a single Mo adatom on 3% biaxially tensile-strained W(110) was studied in r²SCAN+rVV10 (remark: not checked against measurements), where its hopping diffusion barrier in the easiest direction equals 0.852 eV.

a lone Si ad-atom on Cu(100) was studied in r²SCAN+rVV10 (remark: this method missed its lab check on barriers), where its hopping diffusion barrier in the easiest direction equals 0.956 eV and its barrier for exchange with a surface atom equals 0.657 eV.

one Mo adatom on Mo(110) with substitutional Ag at x = 0.25 in the first atomic layer was studied in RPBE (remark: not checked against measurements; the added element's arrangement is assumed), where its hopping diffusion barrier in the easiest direction equals 1.594 eV and its barrier for exchange with a surface atom equals 1.157 eV.

Within RPBE, a lone Bi ad-atom on Co(0001) (remark: the same calculation in r2SCAN+rVV10 missed its lab check on barriers) is found to have a hopping diffusion barrier in the easiest direction of 0.026 eV.

Within DFT (PBEsol), a single Cu adatom on Ru(0001) with Ag in a quarter of its top layer (remark: not checked against measurements; the added element's arrangement is assumed) is found to have a hopping diffusion barrier in the easiest direction of 0.484 eV.

a single cobalt adatom on tantalum (110) subjected to 1.5% in-plane biaxial compression was studied in r²SCAN+rVV10 (remark: not checked against measurements; functionals disagree on its spin), where its hopping diffusion barrier in the easiest direction equals 0.452 eV.

Within r²SCAN+rVV10, a single Co adatom on monolayer h-BN (remark: this method missed its lab check on barriers) is found to have a hopping diffusion barrier in the easiest direction of 0.135 eV.

a single Ru adatom on Ag(110) was studied in RPBE (remark: the same calculation in r2SCAN+rVV10 missed its lab check on barriers; the adatom is metastable, as it's lower once it enters or rearranges the surface), where its hopping diffusion barrier in the easiest direction equals 0.390 eV, its hopping diffusion barrier in the second easiest direction equals 1.426 eV and its barrier for exchange with a surface atom equals 0.248 eV.